With r²SCAN, we obtain for ilmenite-type LiNbO3 a calculated density of 4.41 g/cm3, a ΔE vs. competing phases of 31 meV/atom and a cohesive energy (E_coh) of 6.07 eV/atom. In the lab, LiNbO3 (R3c) shows a density of 4.65 g/cm³ (single crystal, 298 K).
With r²SCAN+rVV10, we obtain for GeAs2Se3 (space group P4_12_12) a heat of formation of -0.1 eV/atom.